Calculations on Al3N2P [Cmc21] with rVV10 yield a calculated band gap of 2.62 eV.